First-principles data

Crystal; Space group; System; Theory; Remark; Result
periclase (MgO); -; F_O-H_i associate, charge +1, spin 1/2, about C3v symmetry, nucleus: Mg with 1 H at 1.90 Å and 5 O at 1.99 to 2.16 Å, 1.9 Å from the atom with the most spin, mean of 3 alike; hybrid DFT (HSE06); "this charge is never the stable one; the isotropic part lacks core polarization"; "²⁵Mg principal hyperfine coupling constant of smallest magnitude 0.87 MHz; ²⁵Mg principal hyperfine coupling constant of intermediate magnitude 1.00 MHz; ²⁵Mg HFC principal component A_ii (largest in magnitude) -1.78 MHz"
Cu substituting for Si at the coincidence interface of tetragonal MoSi2(110) with β-Si3N4(0001); -; substituting for Si 3.4 Å from the interface plane, one solute atom per 0.53 nm², matched at 3:1 surface cells, rotated by 29.9°, Si3N4 strained by 3.1% and 2.8%; DFT (r2SCAN); "not checked against measurements; an idealized interface, with no sites tried inside the Si3N4"; E_seg relative to a substitutional site in bulk MoSi2 (negative if bound) 0.85 eV
beta-Ga2O3; C2/m, #12; C_O-H_i associate, on O bonded to 3 Ga at 1.91 Å on average, magnetization 1 μB per cell at charge 0 and 0 μB per cell at charge -1; DFT (r2SCAN); "one charge is never the lowest (negative U); such barriers missed their lab check, and real ones can be far lower"; "classical electron trapping barrier from configuration-coordinate potential energy curves, defect charge 0 before capture 0.02 eV; electron capture barrier from Marcus theory (initial charge state 0) 0.02 eV"
c-Si; -; Ga_Si-S_Si associate, charge 0, spin 1/2, about C3v symmetry, nucleus: Si with 4 Si at 2.36 Å, 5.88 Å from the atom with the most spin, mean of 3 alike; DD-PBE0 on HSE06 geometries; "probably depends on the cell's size; the isotropic part lacks core polarization"; "isotropic hyperfine constant a(²⁹Si) -16.8 MHz; b(²⁹Si) (A∥ = a + 2b) -0.28 MHz"
sinoite (Si2N2O); -; point defect Sb_Si, total spin moment of 1 μB in the 0 charge state and 0 μB in the -1 charge state; HISS + one-dimensional multiphonon theory with HSE06 coupling; such values missed their lab check badly, and real capture can be far faster; direct multiphonon electron capture cross-section at room temperature, charge state 0 1.5e-22 cm²
gallium zinc oxide (amorphous, 1 Ga per 1 Zn); -; "O atom (bonded to 2 Ga and 1 Zn; 3.04 Å from the defect) at an O vacancy holding one H (charge -1; as H on metal; the missing O was bonded to 2 Ga and 1 Zn; nearest metals Ga at 1.4 Å, Ga at 2.0 Å, Zn at 2.0 Å, Ga at 3.3 Å and Ga at 3.5 Å)"; DFT (r2SCAN); "not checked against measurements; a learned potential made the glass; metals trap two of the electrons; includes a lasting rearrangement of the glass; without the cell's charged background, about 0.2 eV higher per unit of positive charge; with the core hole its sign may differ"; "initial-state O 1s core-level binding energy shift relative to the O average in the defect-free film -0.58 eV; initial-state chemical shift of the O 1s XPS binding energy from the same atom's defect-free value -0.05 eV"
SiH(NMe2)3 adsorbed on hydroxylated rutile SnO2(110), with 4.7 terminal OH and 4.7 bridging OH per nm²; -; 0.78 intact molecules per nm²; rev-vdW-DF2//r²SCAN+rVV10; "not checked against measurements; depends on the slab's thickness; at best metastable, as a reacted form is lower in r2SCAN+rVV10"; E_ads (negative for stable adsorption) -0.70 eV
Pt on Mo's site in amorphous MoN; -; mean over sites; RPBE on r²SCAN geometries; "not checked against measurements; a learned potential made the glass; sites were chosen for an easy hop of the host's atom"; barrier to jump into a neighbouring Mo vacancy 0.59 eV
the reaction Ru(CH2CHCHCH2)(PhEt)* → Ru(CH2CHCHCH)(PhEt)* + H* on Ru(0001) precovered with 7.5 H per nm²; -; 1.59 nm² cell, PhEt: ethylbenzene; RPBE//rev-vdW-DF2; the barrier may be far too high, as the path may not begin at the reactant's lowest pose; "apparent activation barrier, referenced to the gas-phase reactant 0.54 eV; transition-state energy relative to that on the clean surface, both referenced to the gas phase 0.69 eV"
aqueous cleavage of the Si-O bond of SiF-O at a corner of the prism Si6O9, on the edge between its two triangles, whose other corners bear H (a cluster model of SiO2) by F⁻; -; microsolvated by 3 extra waters, 1 mol/L etchant, associative route; PBE0-D3(BJ)/SMD//B3LYP-D4; this method missed its lab check; "G(reactant complex) − G(separated reactants) at 25 °C 33.6 kJ mol⁻¹; Gibbs energy of activation Δ‡G for TS1 measured from the isolated reactants (formation of the Si-F bond, 25 °C) 43.3 kJ mol⁻¹; free energy of intermediate 1 (adduct) at 25 °C with respect to the separated reactants 4.8 kJ mol⁻¹; ΔG‡(TS2) with respect to the separated reactants for Si–O bond formation at 25 °C 19.9 kJ mol⁻¹; relative free energy at 25 °C of the adduct formed as the second intermediate, with the sum of the isolated reactants set to zero 15.6 kJ mol⁻¹; G(TS3) − G(separated reactants) at 25 °C for Si–O bond breaking with 3 H transfers 55.2 kJ mol⁻¹"
the aqueous cleavage of the Si-O bond of Si-OH at a bridgehead of the cage Si(OSiH2O)3SiH (a cluster model of SiO2) by H3PO4; -; 3 further explicit waters, etchant at 1 mol/L, associative path; ωB97M-V/SMD//B3LYP-D4; this method missed its lab check; E_el(product complex) − E_el(separated reactants) -49.9 kJ mol⁻¹
clean (110) surface of Cu; -; reaction ZnEt2 → ZnEt* + Et* (dissociative adsorption), 1.08 nm² surface cell; r²SCAN+rVV10; -; "zero-point energy correction to the activation energy from the adsorbed state -0.03 eV; zero-point energy correction to the transition-state energy relative to the separated reactants -0.05 eV; zero-point energy correction to the adsorption energy before reaction -0.03 eV; zero-point vibrational contribution to the energy of reaction, with the separated reactants as the zero of energy and the product as the final state -0.03 eV"